Ag3 F2 Se1 in Immm, orthorhombic; DFT (r2SCAN); luminous transmittance of a 10 nm thick film 70 %; hyperbolic window width 1.66 eV; interband ε2 averaged over 800–2500 nm 2.5
Co1 Pd1 Re6 in P-6m2, hexagonal; DFT (r2SCAN); N(EF) 0.51 per eV per atom
Au2 Pd3 Zr2 in C2/m, monoclinic; DFT (r2SCAN); reflectance at a wavelength of 450 nm 51 %; reflectance at a wavelength of 550 nm 49 %; reflectance at a wavelength of 633 nm 52 %; reflectance at a wavelength of 650 nm 52 %
Al1 Co2 Ti3 in P4/mmm, tetragonal; DFT (r2SCAN); ε′(633 nm) 9.0; imaginary permittivity ε″ at 633 nm 22
Ni9 Si1 V2 in P4/mmm, tetragonal; DFT (r2SCAN); intraband plasma frequency 2.00 eV; vF,rms 1.38 ×10⁵ m/s; interconnect figure of merit ρλ 19.0 ×10⁻¹⁶ Ω m²; plasma frequency along the direction where it is lowest 1.64 eV; largest intraband plasma frequency 2.15 eV; resistivity scaling figure of merit ρλ for the best axis 16.6 ×10⁻¹⁶ Ω m²
Ga1 In1 Rh2 Sc4 in R-3m, rhombohedral; DFT (r2SCAN); (ρλ)_max (worst transport axis) 12.6 ×10⁻¹⁶ Ω m²
Au3 Ba6 Ir1 in P2_1/c, monoclinic; DFT (r2SCAN); Ba-5d N(EF) per eV per Ba atom 0.58; Ir-5d N(EF) per eV per Ir atom 0.12; Au-5d N(EF) per eV per Au atom 0.021
Cl3 O12 Y1 in P6_3/m, hexagonal; DFT (r2SCAN); Bader volume averaged over Y sites 12.0 Å^3; Bader volume averaged over Cl sites 5.1 Å^3; Bader volume averaged over O sites 14.7 Å^3
TiWP2 in P-3m1; DFT (r2SCAN); imaginary part of the dielectric constant due to interband transitions at 0.5 eV 51; imaginary part of the dielectric constant due to interband transitions at 0.75 eV 33; imaginary part of the dielectric constant due to interband transitions at 1 eV 34; imaginary part of the dielectric constant due to interband transitions at 1.25 eV 32; imaginary part of the dielectric constant due to interband transitions at 1.5 eV 33; imaginary part of the dielectric constant due to interband transitions at 2 eV 22
Al1 Pd8 Pt2 in C2/m, monoclinic; DFT (r2SCAN); interband ε2 averaged over 800–2500 nm 65
Ir4 Mn1 Si3 Zr2 in P-4m2, tetragonal; DFT (r2SCAN); Si 3p PDOS per atom integrated over occupied states 2.9; DOS-weighted average of E − EF over occupied Si 3p states -4.48 eV
Rb3Sb2Br9 in P-3m1; r2SCAN+rVV10; D_calc 4.07 g/cm3
C10H17Cl4N3V in P-1; r2SCAN+rVV10 shifted to the HSE06 gap; absorption threshold for vertical transitions at α = 1 μm⁻¹ 4.44 eV; calculated absorption onset energy minus bandgap 0.91 eV; absorption threshold for vertical transitions at α = 10 μm⁻¹ 4.48 eV; direct optical absorption coefficient α at λ = 589 nm 0.00 per μm; ideal solar cell efficiency η (thickness L = 0.5 μm, direct absorption) 0.0 %
Ni1 Rh1 Zn4 in C2/m, monoclinic; DFT (r2SCAN); unscreened free-carrier plasma energy ħω_p 6.19 eV; smallest eigenvalue of the unscreened plasma frequency tensor 4.56 eV; energy of the lowest-lying plasmon 14.56 eV; −ε1/ε2 at 633 nm 0.38; solar absorptance αs (opaque) 36 %; luminous transmittance of a 10 nm thick film 32 %
B1 P1 Pd6 in P-31c, trigonal; DFT (r2SCAN); Pd 4d PDOS per atom integrated over occupied states 9.2; DOS-weighted average of E − EF over occupied Pd 4d states -3.07 eV; B 2p PDOS per atom integrated over occupied states 2.3; DOS-weighted average of E − EF over occupied B 2p states -4.85 eV; P 3p PDOS per atom integrated over occupied states 3.3; DOS-weighted average of E − EF over occupied P 3p states -5.30 eV
As4 Cu1 Pd3 Sr2 in P-4m2, tetragonal; DFT (r2SCAN); reflection dip wavelength λ_dip 450 nm; R at the reflectance dip 22 %